{"formula": "HCOO adsorbed on Mo(110) precovered with 2.3 (Cp) per nm²", "case": "1.75 nm² cell", "xc": "r2SCAN+rVV10//rev-vdW-DF2", "remark": "the same calculation in rev-vdW-DF2 missed its lab check on clean surfaces", "reaction energy to form it from the gases H2O, CH4 and H2 [eV]": -0.22}
{"formula": "SiHI2 surface species on tetragonal MoSi2(110) with Mo and Si in the outermost layer", "xc": "rev-vdW-DF2", "remark": "this method missed its lab check; some starts fell apart, so it may be short-lived", "reaction energy to form it from the gases HI, SiH4 and H2 [eV]": -3.95}
{"formula": "Ti(cyclo[CCHCHCHCH])Cl3 adsorbed on Al-terminated γ-TiAl(110)", "xc": "r2SCAN+rVV10//rev-vdW-DF2", "remark": "the same calculation in rev-vdW-DF2 missed its lab check; the slab's lower magnetic state isn't used", "ΔEf [Ti(s), CH4(g), HCl(g), H2(g) reference] [eV]": 0.36}
{"formula": "adsorbed SiN on Al/Sc-terminated Al3Sc(111)", "xc": "RPBE//rev-vdW-DF2", "remark": "the same calculation in rev-vdW-DF2 missed its lab check", "reaction energy to form it from the gases NH3, SiH4 and H2 [eV]": 0.08}
{"formula": "Al(CH3) adsorbate on W(110)", "xc": "optB88-vdW//rev-vdW-DF2", "remark": "the same calculation in rev-vdW-DF2 missed its lab check", "formation energy relative to Al(s), CH4(g) and H2(g) [eV]": -0.87}
{"formula": "TiHF adsorbed on N/Ti-terminated TiN(100)", "xc": "rev-vdW-DF2", "remark": "this method missed its lab check", "formation energy relative to Ti(s) and HF(g) [eV]": -1.61}
{"formula": "AlCl4* on Al-terminated θ-CuAl2(001)", "xc": "rev-vdW-DF2", "remark": "this method missed its lab check; some starts fell apart, so it may be short-lived", "formation energy relative to Al(s), HCl(g) and H2(g) [eV]": -6.42}
{"formula": "interstitial H near the interface of SiO2 on the polar faces of 4H-SiC", "case": "4.1 Å into the amorphous SiO2 from interface 2, the C face, (000-1), of 4H-SiC against SiO2, bonded to 1 O at charge +1, bonded to 1 Si at charge -1, Fermi level at the VBM of 4H-SiC, against H2 molecules", "xc": "r²SCAN", "remark": "one site in one model; not checked against measurements", "formation energy (q = +1) [eV]": -0.26, "formation energy (q = 0) [eV]": 2.27, "formation energy (q = -1) [eV]": 3.99}
{"formula": "Ir adatom on O-precovered Ir(211) (11.0 O/nm²)", "case": "1.09 nm² surface supercell", "xc": "r2SCAN+rVV10//rev-vdW-DF2", "remark": "the same calculation in rev-vdW-DF2 missed its lab check on clean surfaces; the layer rearranges into a higher form than its reference, and a lower one may exist; an adsorbed state may be short-lived; the search may have missed a lower arrangement of the layer", "formation energy against Ir(s) [eV]": 1.46, "adsorption energy penalty vs. the clean surface (positive = weaker binding) [eV]": 0.95}
{"formula": "interstitial Cl in amorphous In-Ga-Zn-O with an In:Ga:Zn atomic ratio of 5:1:6", "case": "at a site where it rests at charge -1 as a chloride ion, with Cl bonded to Zn at 2.42 Å, Ga at 2.69 Å, Zn at 2.75 Å, In at 2.85 Å, Fermi level at the conduction band minimum, against ½Cl2", "xc": "HSE", "remark": "a learned potential made the glass; not checked against measurements; one site in one model", "defect formation energy, q = -1 [eV]": -0.84}
{"formula": "F_O in a-Ga2O3", "case": "at an O site with original Ga–O bond lengths of 1.84, 1.84 and 1.91 Å, EF at the CBM, referenced to ½F2 and ½O2", "xc": "HISS", "remark": "a learned potential made the glass; not checked against measurements; one site in one model; may include the glass's own relaxation", "defect formation energy, q = +1 [eV]": 1.75}
{"formula": "N on O's site in amorphous In-Zn oxide (In:Zn = 1:1)", "case": "at an O site originally bonded to Zn at 1.96 Å, In at 2.09 Å, In at 2.14 Å, Zn at 2.22 Å, Fermi level at the conduction band minimum, against ½N2 and ½O2", "xc": "DD-PBE0", "remark": "a learned potential made the glass; not checked against measurements, and a related check on crystals missed; a single hole may be bound too weakly; one site in one model", "defect formation energy, q = 0 [eV]": 4.58}
{"formula": "CH3C adsorbed on the Si-terminated Mo3Si(110) surface", "xc": "optB88-vdW//rev-vdW-DF2", "remark": "the same calculation in rev-vdW-DF2 missed its lab check", "energy of formation from CH4(g) and H2(g) [eV]": 1.81}
{"formula": "SiHCl adsorbed on RhSi(011) (MnP type, b < a < c setting) with Si termination", "xc": "rev-vdW-DF2", "remark": "this method missed its lab check", "reaction energy to form it from the gases SiH4, HCl and H2 [eV]": -1.95}
{"formula": "Ni(cyclo[CCHCHCHCH]) adsorbed on Al/Ni-terminated NiAl(110) precovered with 3.2 I per nm²", "case": "0.94 nm² cell", "xc": "rev-vdW-DF2", "remark": "this method missed its lab check on clean surfaces", "formation energy relative to Ni(s), CH4(g) and H2(g) [eV]": 6.06}
{"formula": "CCN adsorbed on Ni/Si-terminated NiSi(111)", "xc": "rev-vdW-DF2", "remark": "this method missed its lab check", "reaction energy to form it from the gases CH4, NH3 and H2 [eV]": 3.42}
{"formula": "Ta(HCl)(NH2) adsorbed on the N-terminated (10-11) surface of ε-TaN", "xc": "rev-vdW-DF2", "remark": "this method missed its lab check; some starts fell apart, so it may be short-lived", "ΔEf [Ta(s), HCl(g), NH3(g), H2(g) reference] [eV]": -1.13}
{"formula": "F_O in a-InGaZnO4", "case": "O site originally coordinated by two Ga (1.83, 1.85 Å) and one Zn (1.96 Å), Fermi level at the CBM, referenced to ½F2 and ½O2", "xc": "HSE", "remark": "a learned potential made the glass; not checked against measurements; one site in one model; the ion has left its site, so it's more like an interstitial near a neutral vacancy", "defect formation energy, q = -1 [eV]": 0.95}
{"formula": "substitutional chlorine impurity (Cl_O) in an amorphous oxide of In and Ga in the atomic ratio 1:1", "case": "O site originally coordinated by two Ga (1.84, 1.86 Å) and one In (2.08 Å), Fermi level at the CBM, referenced to ½Cl2 and ½O2", "xc": "HSE", "remark": "a learned potential made the glass; not checked against measurements; one site in one model; includes a lasting rearrangement of the glass", "defect formation energy, q = +1 [eV]": 1.89}
{"formula": "CH2CHCHC adsorbate on Pt(111)", "xc": "r2SCAN+rVV10//rev-vdW-DF2", "remark": "the same calculation in rev-vdW-DF2 missed its lab check", "energy of formation from CH4(g) and H2(g) [eV]": 3.54}
{"formula": "CH2NH2 adsorbed on Ru(10-11)", "xc": "rev-vdW-DF2", "remark": "this method missed its lab check", "reaction energy to form it from the gases CH4, NH3 and H2 [eV]": -0.11}
{"formula": "Cl on O's site in amorphous In-Ga-Zn oxide (In:Ga:Zn = 1:2:1)", "case": "at an O site originally bonded to Ga at 1.86 Å, In at 2.06 Å, In at 2.16 Å, Fermi level at the conduction band minimum, against ½Cl2 and ½O2", "xc": "HSE06 (relaxed in HSE06)", "remark": "a learned potential made the glass; not checked against measurements; one site in one model; may include the glass's own relaxation", "defect formation energy, q = +1 [eV]": 1.99}
{"formula": "adsorbed OH on Si–Ti-terminated C54-TiSi2(131) (lattice constants ordered a < b < c)", "xc": "RPBE//rev-vdW-DF2", "remark": "the same calculation in rev-vdW-DF2 missed its lab check", "energy of formation from H2O(g) and H2(g) [eV]": -1.18}
{"formula": "CH3N(CH)CH2CN(CH2)CH3 adsorbate on Co(0001)", "xc": "rev-vdW-DF2", "remark": "this method missed its lab check", "reaction energy to form it from the gases CH4, NH3 and H2 [eV]": 6.31}
{"formula": "O-vacancy defect in a-In-Ga-Zn-O of metal composition In:Ga:Zn = 5:1:3 (atomic)", "case": "averaged over sites, Fermi level at EC, chemical potential from ½O2", "xc": "DD-PBE0", "remark": "a learned potential made the glass; not checked against measurements", "defect formation energy, q = +2 [eV]": 3.21}
{"formula": "an O vacancy near the interface of SiO2 on Si(110)", "case": "0.2 Å into the amorphous SiO2 from interface 1, at a site bonded to 2 Si, Fermi level at the VBM of Si, against O2 molecules", "xc": "HISS", "remark": "one site in one model; not converged with the cell's size; not checked against measurements", "formation energy (q = +2) [eV]": 6.30}
{"formula": "single N2 molecule in an interstitial position in amorphous 1:2 In-Ga oxide", "case": "at a site beside a void where it rests at charge 0 as an N2 molecule, with N bonded to In at 2.55 Å, and N bonded to Ga at 2.12 Å, Fermi level at the conduction band minimum, against N2 gas", "xc": "DD-PBE0", "remark": "a learned potential made the glass; not checked against measurements; without dispersion; one site in one model", "defect formation energy, q = 0 [eV]": 2.22}
{"formula": "SiHN(CH3)2 adsorbed on Si-terminated TiSi(210) (axes b < c < a)", "xc": "rev-vdW-DF2", "remark": "this method missed its lab check", "reaction energy of formation from gaseous CH4, NH3, SiH4 and H2 [eV]": 0.32}
{"formula": "substitutional nitrogen impurity (N_O) in an amorphous oxide of In and Ga in the atomic ratio 2:1", "case": "O site with Ga–O = 1.90 Å and In–O = 2.03, 2.18 Å before defect formation, EF = E_CBM, chemical potentials from ½N2 and ½O2", "xc": "DD-PBE0", "remark": "a learned potential made the glass; not checked against measurements, and a related check on crystals missed; a single hole may be bound too weakly; one site in one model", "defect formation energy, q = 0 [eV]": 4.74}
{"formula": "one added water molecule (whole or as two hydroxyls) in amorphous In-Ga oxide (In:Ga = 3:1)", "case": "at a site beside a void where it rests at charge 0 as two hydroxyls, with O bonded to Ga at 1.85 Å, In at 2.14 Å, and O bonded to In at 2.13 Å, In at 2.63 Å, Fermi level at the conduction band minimum, against water vapour", "xc": "HSE", "remark": "a learned potential made the glass; not checked against measurements, and a related check on crystals missed; without dispersion; one site in one model", "defect formation energy, q = 0 [eV]": -0.86}
{"formula": "SiH2CH3 adsorbed on Si-terminated ZrSi2(021) (axes c < a < b)", "xc": "RPBE//rev-vdW-DF2", "remark": "the same calculation in rev-vdW-DF2 missed its lab check", "reaction energy to form it from the gases CH4, SiH4 and H2 [eV]": -0.32}
{"formula": "(N2)_i in amorphous In–Ga–Zn–O (In:Ga:Zn = 4:1:1)", "case": "void-adjacent site where it sits as molecular N2 in charge state 0, neither N bonded to a metal, EF at the CBM, relative to N2 gas", "xc": "HISS", "remark": "a learned potential made the glass; not checked against measurements; without dispersion; one site in one model", "defect formation energy, q = 0 [eV]": 1.38}